[PBEsol] Sc5Te2 (Cmcm): formation energy = -0.7 eV/atom